We ran DFT-PBE on HfW3S4O4 (Cmmm, no. 65) ((001) in-plane biaxial strain of -0.75%) and found that its electronic density of states near the Fermi level (within about 0.4 eV) is 0.414 states/eV per atom, its strain energy is 1.866 meV/atom and its half-trace of the in-plane stress tensor (compression negative) is -2.482 GPa.
We ran revTPSS on ReMo3Te8 (Imm2, no. 44) and found that its electronic density of states near the Fermi level (within about 0.4 eV) is 0.234 states/eV per atom.
We ran r2SCAN+rVV10 on Mo2Re2SSe7 (P3m1, no. 156) (under 4 GPa) and found that its electronic density of states near the Fermi level (within about 0.4 eV) is 0.532 states/eV per atom.
We ran DFT-PBEsol on ZrTaW2Si8 (C222, no. 21) (-2% [100] uniaxial strain) and found that its electronic density of states near the Fermi level (within about 0.4 eV) is 0.368 states/eV per atom, its strain energy is 3.247 meV/atom and its applied uniaxial stress (σ > 0 for tension) is -3.401 GPa.
When Zr8Al4CN3 (P-3m1, no. 164) is calculated with WC, the electronic density of states near the Fermi level (within about 0.4 eV) is 0.381 states/eV per atom.
We ran r2SCAN+D3(BJ) on WTe2 (Pmn2_1, no. 31) ((001) biaxial strain, ε∥ = -3.6%, ε⊥ = 0) and found that its electronic density of states near the Fermi level (within about 0.4 eV) is 0.208 states/eV per atom, its strain energy is 45.42 meV/atom and its half-trace of the in-plane stress tensor (compression negative) is -8.342 GPa.
We ran WC on Mo3ReS8 (P-6m2) and found that its electronic density of states near the Fermi level (within about 0.4 eV) is 0.249 states/eV per atom.
When Ga4B2N3P3 (P3m1) (at 1.5 GPa) is calculated with rev-vdW-DF2, the electronic density of states near the Fermi level (within about 0.4 eV) is 0.152 states/eV per atom.